Calculated properties

crystal	space group	theory	DOS near EF (about ±0.2 eV) [states/eV per atom]	average vF [10⁵ m/s]
Nb3Cu	Cmmm	DFT (LDA)	0.730	4.576